Calculated properties

Crystal  Case  Functional  Remark  Zn 2p core-level shift (CLS) from the mean Zn binding energy in the pristine film [eV]
a-InGaZnO4 model prepared by cooling at 270 K/ps  Zn atom (with a share of the trapped electrons; neighbours O at 1.91 and 1.93 Å; nearest metal In at 2.61 Å; 1.48 Å from the defect) at an O vacancy holding one H (charge -1; as H on metal; the missing O was bonded to 2 In and 1 Ga; nearest metals Zn at 1.5 Å, In at 1.9 Å, Zn at 2.1 Å, Zn at 2.6 Å and Ga at 3.0 Å)  HSE06 ΔSCF on r²SCAN geometries  not checked against measurements; a learned potential made the glass; metals trap two of the electrons, and in HSE06 such forms are almost never as stable as charge +1; includes a lasting rearrangement of the glass; without the cell's charged background, about 0.2 eV higher per unit of positive charge  0.41